Calculated properties

[PET-MAD-S 1.6 (machine-learned potential)] S1 Se1 V2 [C2/m, no. 12]: lowest optical phonon at the zone centre (negative if imaginary) = -144.4 cm⁻¹
[GGA-PBEsol] CaAgZn [C2/m], +1.5% biaxial strain in the (001) plane, other dimensions held: mean distance to the nearest neighbour = 2.808 Å, shortest distance from Ca to its first shell of neighbours = 3.151 Å, longest distance from Ca to its first shell of neighbours = 3.873 Å
[GGA-PBEsol] GST124 (GeSb2Te4), nanosheet (remark: doubtful: the k-points may have missed a band edge, or a crossing of bands): ionization potential = 4.55 eV
[PET-MAD-S 1.6 (machine-learned potential)] In1 N2 Sc1 [P3m1, no. 156], ordered, space group P3m1, 25% unlike pairs: volume = 14.9 Å³ per atom
[vdW-DF-cx] LiFeS2 [C2/m] (remark: not the ground state): net magnetic moment = 0.00 μB per atom
[PBE+U] CdFeBO4 [Pnma]: volume = 11.0 Å³ per atom
[GGA-PBEsol] rutile NiF2 [P42/mnm], +1% biaxial strain in the (001) plane (remark: doubtful): computed band gap = 0.00 eV [lab value: unstrained NiF2 (P42/mnm): band gap = 9.0 eV]
[PW91] vanadium(II) fluoride (VF2) [P4_2/mnm, no. 136]: net magnetic moment = 1.00 μB per atom
[optB88-vdW] SiSn [R3m] (remark: doubtful: the gap is so narrow that the bands may be inverted): hole mass (harmonic mean over directions) = 0.052 m_e
[vdW-DF-cx] N2 Ta1 V1 [P-6, no. 174]: computed band gap = 0.00 eV
[GGA-PBE] Li2 O7 Sr1 Ta2 [I4/mmm, no. 139] (remark: without LO-TO splitting): highest zone-center phonon frequency = 755 cm⁻¹
[rev-vdW-DF2] Ge1 O4 Zn3 [Cm, no. 8], keeping the Sn3GeO4 lattice (remark: doubtful: a control may not isolate what it is meant to, or may not be quite as described): density of states within about 0.2 eV of the Fermi level = 0.127 states/eV per atom
[r²SCAN] La1 O8 Si2 Ta1 [I-4m2, no. 119] (remark: doubtful): hole mass (harmonic mean over directions) = 1.323 m_e
[MACE-MPA-0 (machine-learned potential)] Co2 Pt1 Rh1 [R-3m, no. 166]: bulk modulus = 228 GPa
[DFT-LDA] Cd1 Mg1 O4 Zn2 [P3m1, no. 156], ordered, space group P3m1, 20% unlike pairs: volume = 12.6 Å³ per atom
[GGA-PBEsol] Hg2 S1 Se1 [Cm, no. 8], +2.4% (010) biaxial strain, out-of-plane dimension fixed: energy relative to the unstrained cell = 11.04 meV/atom, mean in-plane stress, positive in tension = 2.597 GPa
[GGA-PBE] ThCr2Si2-type Co2ScSi2: resistivity times mean free path, ρλ (along c) = 10.38 10⁻¹⁶ Ω m²
[GGA-PBEsol] cubic BaTiO3 [Pm-3m], -3% biaxial strain in the (111) plane, other dimensions held: energy relative to the unstrained cell = 34.87 meV/atom, mean in-plane stress, positive in tension = -15.80 GPa
[HSE] Al3 As3 In2 P2 [R3m, no. 160], -1.5% equibiaxial strain in (11-20): computed smallest direct gap = 1.785 eV
[PBE+U] BaYV2O6 [P-1]: computed gap between filled and empty bands at the mesh's k-points, which can be wider than the band gap (0 if under 0.1 eV) = 1.12 eV
[PET-MAD-S 1.6 (machine-learned potential)] C2 Nb1 Si1 [P6_3mc, no. 186]: bulk modulus = 196 GPa
[r²SCAN] 4H-germanium, applied [1-100]–[11-20] shear of +1.8%: energy relative to the unstrained cell = 1.236 meV/atom, shear stress = 1.025 GPa
[SevenNet-0 (machine-learned potential)] Al1 Se3 Y1 [Imma, no. 74]: formation energy = -1.18 eV per atom
[PET-OMAD-S (machine-learned potential)] Br1 I1 K2 [P4/mmm, no. 123] (remark: without LO-TO splitting): highest zone-center phonon frequency = 128 cm⁻¹
[MACE-MPA-0+D3(BJ) (machine-learned potential)] La2 O4 Zn1 [I4/mmm, no. 139]: shear modulus (Hill average) = 60.16 GPa, Young's modulus (Hill average) = 158.6 GPa, elastic constant C11 = 237.4 GPa, elastic constant C12 = 73.20 GPa, elastic constant C13 = 106.7 GPa, elastic constant C33 = 267.1 GPa
[GGA-PBE] Al1 Ga2 P3 [Cmc2_1, no. 36], ordered, space group Cmc21, 56% unlike pairs: formation energy = -0.48 eV per atom
[revTPSS] Al1 Ga1 Lu2 O6 [C2/m, no. 12]: hole mass (harmonic mean over directions) = 2.518 m_e
[MACE-MPA-0+D3(BJ) (machine-learned potential)] In2 Se1 Te1 [R3m, no. 160]: shear modulus (Hill average) = 11.76 GPa, Young's modulus (Hill average) = 30.45 GPa, elastic constant C11 = 51.25 GPa, elastic constant C12 = 18.42 GPa, elastic constant C13 = 12.08 GPa, elastic constant C33 = 38.25 GPa
[WC] octalithium plumbate (Li8PbO6) [R-3, no. 148] (remark: doubtful): hole mass (harmonic mean over directions) = 1.567 m_e
[GGA-PBE] Pb2 S1 Se1 [Pmm2, no. 25]: energy relative to the R-3m structure = 10.35 meV/atom
[r²SCAN] AlSb [P4/mmm] (remark: doubtful): density of states within about 0.2 eV of the Fermi level = 0.443 states/eV per atom, mean Fermi velocity = 9.910 10⁵ m/s
[PBE0] Nb1 O10 P1 Ta2 [Pmm2, no. 25], keeping the Ta2NbVO10 lattice: computed band gap = 2.44 eV